First-principles data

* free monolayer of h-BN, recoil ejection of B from the surface, kick 25° from the outward normal at a random open azimuth to the B atom, which has 3 B-N bonds to the surface and is outermost, 4.06 nm² cell at 0 K, one trajectory after a recoil of 21.0 eV: r2SCAN molecular dynamics instantaneous Ek of B in the surface-normal direction at 38.08 fs 1.21 eV, instantaneous Ek of B in the surface-normal direction at 50.62 fs 0.87 eV